According to DFT (LDA), ZrWAlC (P-3m1) has an enthalpy of formation of -0.36 eV atom⁻¹. At the DFT-HSE06 level, Mo3WSe12 (R-3) shows an enthalpy of formation of -0.21 eV atom⁻¹.